A freestanding sheet of HfVSe2Te2 was studied in PBE, where its net magnetic moment μ equals 0.23 Bohr magnetons per atom.
Within PBE, GdGa3O6 (No. 8) (+1.2% equibiaxial strain in (001)) is found to have a net magnetic moment μ of 0.70 Bohr magnetons per atom.